Simulation summary

[HSE (33% exact exchange) defect energies with mass action] (Li, Ag)-codoped CuGaSe2 (10^16 and 10^20.7 cm⁻³, respectively) annealed at 400 °C following growth at 930 °C with anion share 1, copper share 0.8 and a hydrogen partial pressure of 10^−2 bar (remark: a lower limit): log10 dopant solubility [cm^-3] = 21.50
[r²SCAN] AgCu2PS4 [Pmn2_1, No. 31]: V/N = 18 Å³/atom
[PBEsol] SiC: 4H-SiC with 1 C and 1 N added, and 2 Si removed, structure de03c8: energy relative to the starting structure = -7.07 eV
[GGA-PBE] BaMo4P4 [Cmmm, No. 65]: net magnetic moment μ = 0.0 μ_B/atom
[GGA-PBE] K2Au [I4/mcm, No. 140]: crystallographic density Dx = 3.63 g/cm^3, energy above the convex hull of competing phases = -16 meV/atom, cohesive energy Ec = 1.80 eV per atom, total DOS at the Fermi energy = 0.43 per eV per atom
[r²SCAN] LuSF [I4/m, No. 87]: net magnetic moment μ = 0.0 μ_B/atom
[GGA-PBE] ScAg2Al [Fm-3m, No. 225]: crystallographic density Dx = 6.62 g/cm^3, energy above the convex hull of competing phases = -18 meV/atom, cohesive energy Ec = 3.49 eV per atom, total DOS at the Fermi energy = 0.41 per eV per atom
[NEVPT2] LiAlAs2O7 [C2]: position of the Cr³⁺ ⁴T_2 absorption band = 2.11 eV, Cr(III) ⁴T1(F) vertical excitation energy = 3.13 eV
[r2SCAN+rVV10] HfTa [Cmme], (001) surface: surface energy γ = 2.0 J m-2
[r2SCAN+rVV10] InCrO4Cl [P4/n, No. 85]: theoretical energy gap = 2.5 eV
[HSE] YBi2O4Br [P4/mmm, No. 123]: theoretical energy gap = 2.2 eV
[r²SCAN] Gd3Sc3OsPd2 [P-62m, No. 189]: crystallographic density Dx = 8.17 g/cm^3, energy above the convex hull of competing phases = 8 meV/atom, cohesive energy Ec = 5.04 eV per atom, total DOS at the Fermi energy = 0.77 per eV per atom